DFT results

Task: estimate the TASK result for orthorhombic TiTaPtAl3 [Amm2, no. 38].
Answer: density of states within about 0.2 eV of the Fermi energy 0.384 states/eV per atom

Task: estimate the r²SCAN result for monoclinic HfNb2MoC4 [C2/m, no. 12].
Answer: density of states within about 0.2 eV of the Fermi energy 0.405 states/eV per atom

Q: What does GGA-PBEsol give for a (10-10)-oriented surface of hexagonal Y3AgAl3Ge2 [P-62m, no. 189] (12.1-Å-thick slab) (remark: doubtful)?
A: The density of states within about 0.2 eV of the Fermi energy is 0.494 states/eV per atom.

Task: estimate the optB88-vdW result for a (10-10)-oriented surface of hexagonal Y3Ir2AgIn3 [P-62m, no. 189] (19.7-Å-thick slab) (remark: doubtful).
Answer: density of states within about 0.2 eV of the Fermi energy 0.586 states/eV per atom

Q: What does HSE give for LaPd2Au [Pmma]?
A: The density of states within about 0.2 eV of the Fermi energy is 0.243 states/eV per atom.

Task: estimate the AM05 result for the (110) surface of VCrFe2 [F-43m] (8.0 Å film) (remark: doubtful).
Answer: density of states within about 0.2 eV of the Fermi energy 1.089 states/eV per atom, spin polarisation in the vicinity of the Fermi level 7.37 % and highest spin moment of any atom 2.029 μ_B

Task: estimate the GGA-PBEsol result for a (100)-oriented surface of orthorhombic Ag4Al3 [Immm, no. 71] (7.6-Å-thick slab).
Answer: density of states within about 0.2 eV of the Fermi energy 0.307 states/eV per atom

Q: What does vdW-DF give for a (010)-oriented surface of orthorhombic Ba6Mg2In [Fmmm, no. 69] (14.9-Å-thick slab)?
A: The density of states within about 0.2 eV of the Fermi energy is 0.846 states/eV per atom.

Task: estimate the HSE12s result for a (010)-oriented surface of monoclinic Ca3Pd2Sn3 [C2/m, no. 12] (11.5-Å-thick slab).
Answer: density of states within about 0.2 eV of the Fermi energy 0.439 states/eV per atom

Q: What does HSE give for a (100)-oriented surface of tetragonal IrCoNi2Al4 [I4mm, no. 107] (10.0-Å-thick slab)?
A: The density of states within about 0.2 eV of the Fermi energy is 0.318 states/eV per atom.

Q: What does GGA-PBEsol give for the (100) surface of YNbSi [I4/mmm] (5.9 Å film)?
A: The density of states within about 0.2 eV of the Fermi energy is 1.101 states/eV per atom.

Task: estimate the v2-sregTM result for a (110)-oriented surface of tetragonal SrMg3La2 [P4/mmm, no. 123] (5.6-Å-thick slab) (remark: doubtful).
Answer: density of states within about 0.2 eV of the Fermi energy 0.799 states/eV per atom